Formula; Symmetry; Case; Method; Frequency below which phonons contribute 50% of κ_L [cm^-1]; Frequency below which phonons contribute 90% of κ_L [cm^-1]
yttrium molybdenum oxide Y₃MoO₆; R3̄; absolute temperature 300 K; r²SCAN+U; 66; 160
calcium aluminum vanadium oxide Ca₂AlVO₅; Cm; absolute temperature 600 K; r²SCAN+U; 91; 496
Ba₂O₈P₂Pd; C2/m; absolute temperature 600 K; r2SCAN meta-GGA; 47; 240
double perovskite Ba₂MnMoO₆; -; absolute temperature 300 K; r²SCAN+U; 76; 210